Simulation summary

Crystal & Space group & Theory & Result \\
\hline
HfMgF$_{6}$ & R-3, no. 148 & r2SCAN & hole mass (in the ab plane) 6.0 m_e; hole mass (along c) 5.6 m_e \\
CaSbAs & Cmcm, no. 63 & r²SCAN+rVV10 & field gradient Vzz (Ca) -0.34 ×10²¹ V/m²; field gradient's asymmetry (Ca) 0.57; quadrupole coupling size (Ca) 0.331 MHz; highest NQR line (Ca) 0.068 MHz; field gradient Vzz (Sb) -37.9 ×10²¹ V/m²; field gradient's asymmetry (Sb) 0.01 \\
ZrY$_{5}$ & Cm, no. 8 & r2SCAN & net moment 0.00 μB per atom \\
Fe$_{2}$LuO$_{4}$ & C2/m, no. 12 & r²SCAN+U & elastic constant (C44) 76.8 GPa; elastic constant (C55) 73.2 GPa; elastic constant (C66) 58.1 GPa; elastic constant (C15) 10.2 GPa; elastic constant (C25) -4.2 GPa; elastic constant (C35) -5.9 GPa \\
ZnCuPd$_{2}$ & P4/mmm, no. 123 & r2SCAN & elastic constant (C11) 276 GPa; elastic constant (C12) 84.8 GPa; elastic constant (C13) 146 GPa; elastic constant (C33) 213 GPa; elastic constant (C44) 95.4 GPa; elastic constant (C66) 29.4 GPa \\
Mo$_{2}$Ba$_{5}$N$_{7}$ & P-1, no. 2 & HSE06 & calculated least direct gap 1.68 eV; calculated band gap with spin-orbit coupling 1.68 eV \\
clinoenstatite (MgSiO3) & P21/c & r2SCAN & electron mass (along c) 0.41 m_e; electron mass (along b) 0.45 m_e; electron mass (normal to the bc plane) 0.48 m_e \\
CrB-type calcium monosilicide & - & r2SCAN & mean interband ε2 from 800 to 2500 nm 7.6 \\
C$_{15}$H$_{7}$N$_{3}$S$_{2}$ & P2$_{1}$/m, no. 11 & r²SCAN+rVV10 shifted to the HSE06 gap & calculated onset above band gap 0.01 eV; onset of direct absorption at 10 per μm 2.46 eV; direct absorption at 589 nm 0.00 per μm; efficiency of an ideal solar cell 0.5 μm thick by direct absorption 11.9 % \\
La11Co4Ga9 & Cmmm & r2SCAN & plasma frequency 2.32 eV; rms Fermi velocity 2.73 ×10⁵ m/s; resistivity times mean free path 27.3 ×10⁻¹⁶ Ω m²; lowest plasma frequency 1.51 eV; highest plasma frequency 3.22 eV; resistivity times mean free path along best axis 15.5 ×10⁻¹⁶ Ω m² \\
CaSrSe$_{2}$ & P4/mmm, no. 123 & r²SCAN+rVV10 shifted to the HSE06 gap & onset of direct absorption at 1 per μm 3.64 eV; calculated onset above band gap 0.62 eV; onset of direct absorption at 10 per μm 3.89 eV; direct absorption at 589 nm 0.00 per μm; efficiency of an ideal solar cell 0.5 μm thick by direct absorption 0.8 % \\
Pa$_{3}$ThO$_{8}$ & R-3m, no. 166 & r2SCAN & reflectance (450 nm) 9 %; reflectance (550 nm) 6 %; reflectance (633 nm) 10 %; reflectance (650 nm) 12 % \\
MgCe$_{3}$Rb$_{3}$Se$_{8}$ & R-3m, no. 166 & r²SCAN+rVV10 & site moments (Ce) 0.42 μB \\
Ti$_{3}$Sc$_{4}$O$_{12}$ & P1, no. 1 & r²SCAN shifted to the HSE06 gap & refractive index at 589 nm (at 41° from c) 2.22; refractive index at 589 nm (at 35° from b) 2.26; refractive index at 589 nm (at 49° from a) 2.30 \\
PtLa$_{2}$BaO$_{5}$ & P4/mbm, no. 127 & r²SCAN+SOC & valence spin splitting 0.00 meV; valence spin splitting coefficient α 0.00 eV Å; conduction spin splitting 0.00 meV; conduction spin splitting coefficient α 0.00 eV Å \\
Pd$_{4}$Sr$_{7}$O$_{15}$ & Pc, no. 7 & r²SCAN+SOC & valence spin splitting 0.00 meV; conduction spin splitting 0.00 meV \\